According to PBE+D3, the (101) surface plane of defect stannite zinc indium selenide (film 10.5 angstroms in thickness) (remark: doubtful: it includes the strain energy of another functional's geometry) has a surface energy of 0.60 J/m2.

At the r2SCAN level, the (100) surface plane of orthorhombic iron diboride (Pnma, orthorhombic) (film 4.8 angstroms in thickness) shows a surface energy of 2.75 J/m2.

At the LDA level, the (010) surface plane of orthorhombic FeNiB (Ima2, orthorhombic) (film 7.5 angstroms in thickness) (remark: doubtful: it includes the strain energy of another functional's geometry) shows a surface energy of 3.78 J/m2.

At the MACE-MPA-0 (machine-learned potential) level, the (10-10) surface plane of omega-phase titanium (film 14.5 angstroms in thickness) shows a surface energy of 2.28 J/m2. Measurements on Ti (phase not stated) find a mean surface energy of 1.7 J/m² (high temperature, printed temperature unit doubtful).